DFT results

| compound | space group | case | functional | energy of adsorption of COOH (r²SCAN meta-GGA) [eV] | energy of adsorption of HCOO (r²SCAN meta-GGA) [eV] | E_ads(COOH) − E_ads(HCOO) (r2SCAN) [eV] |
|---|---|---|---|---|---|---|
| Fe4Al3Ge | P4/mmm | (110) surface | r2SCAN | -1.68 | -2.07 | 0.394 |
| CoCrP(210) surface | Pnma | - | r2SCAN | -1.68 | -2.22 | 0.538 |
| SnAu4Ag | C2/m | - | r2SCAN | -0.33 | -0.89 | 0.563 |
| Ga2Au5(100) surface | Pnma | slab: large | r2SCAN | -0.89 | -1.80 | 0.911 |
| VFe6Ge | P4/mmm | (112) surface, slab: large | r2SCAN | -2.10 | -2.44 | 0.342 |